{"formula": "tungsten molybdenum sulfide (WMoS4)", "sg": "P-6m2, No. 187", "case": "(0001) in-plane biaxial strain of +1.5%", "xc": "vdW-DF-cx", "energy relative to the unstrained cell [meV/atom]": 6.702, "mean in-plane stress, positive in tension [GPa]": 4.154}